{"formula": "iridium (Ir)", "sg": "No. 225", "case": "three-layer twin on (111), for the pair of bounding faces", "xc": "LDA on r2SCAN geometries", "remark": "not checked against measurements", "fault energy [mJ/m²]": 361}